| crystal | space group | system | theory | result |
|---|---|---|---|---|
| Sc2ZnGa5 | P4/mmm | - | DFT (r2SCAN) | surface energy weighted by Wulff facet area fractions 1.206 J/m2; fractional area of the dominant set of symmetry-equivalent faces on the Wulff polyhedron 35 %; degree of flatness of the equilibrium particle shape 1; elongation of the equilibrium crystal shape 1.04; equilibrium crystal shape (ECS) sphericity Ψ 0.96; formation energy of a 5 nm nanoparticle -0.357 eV per atom |
| Ca2MnF6 | I4/mmm | (103) surface | r2SCAN+U | γ_surf 0.5 J/m2 |
| LiNbO3-type manganese titanate | - | neutral vacant titanium site (VTi), under titanium-rich conditions | r2SCAN+U | energy of formation 9.0 eV |
| GaO | Imm2 | - | hybrid DFT (HSE06) | calculated minimum vertical gap between the valence and conduction bands 2.96 eV |
| tetragonal CuIn3P2Te2 | P-4m2 | - | r2SCAN+rVV10 | E_f -0.3 eV per atom |
| orthorhombic Sc3Mn2Ga6(011) surface | Pnma | - | RPBE | RPBE adsorption energy of N -1.51 eV |
| monoclinic SrCoRuO5 | C2/c | - | hybrid DFT (HSE06) | calculated band gap Eg 1.6 eV |
| Ag2BeGeS4 | I-4 | start: HSE06 | GW (G₀W₀@HSE06) | calculated band gap Eg 3.1 eV |